formula	symmetry	system	theory	remark	magnetic moment [μB per atom]	experiment
BaSrMnO$_4$	I4mm, no. 107	-	mBJ	-	0.00	-
MgMnSi	P4/nmm, no. 129	-	MS2	-	0.72	-
MgCo$_2$Pb	P4/mmm, no. 123	lattice fixed to that of MgCo$_2$Sn	PBEsol+SOC	-	0.00	-
RuNi$_3$	Pm$\bar{3}$m, no. 221	lattice fixed to that of RuPd$_3$	WC	-	1.12	-
PbMn$_6$Te$_7$	R3m, no. 160	-	DFT-PBEsol	doubtful	0.70	-
MnCo$_2$Mg$_3$	P4/mmm, no. 123	-	PBEsol+SOC	-	1.01	-
Ni$_3$Au	P6$_3$/mmc, no. 194	-	r²SCAN+rVV10	-	0.51	Ni0.75Au0.25 (alloy, Fm-3m): saturation moment per atom 0.32 μB (quenched solid solution, from saturation magnetisation extrapolated to 0 K)
PuPt	Pm$\bar{3}$m, no. 221	-	DFT (r2SCAN)	-	2.77	PuPt (CrB type, Cmcm): saturation moment per atom 0.1 μB (approximate, magnetization)
Rb$_2$FeF$_5$	P4/mmm, no. 123	-	LDA+U	-	0.00	-
Mn$_2$RhSe$_4$	C2/m, no. 12	moments aligned ↑↑↓	DFT (r2SCAN)	-	0.40	-
CsCl-type cobalt monosilicide	-	-	WC	-	0.25	-
quadruple perovskite SrCu$_3$Sn$_4$O$_{12}$	-	-	PBEsol+SOC	-	0.15	-